First-principles data

* neutral OV center in 3C-SiC with three side C atoms under (−1.2, −1.2, −1.2)% strain: ΔSCF r²SCAN with Berry-phase dipoles Stark dipole moment along z -0.678 D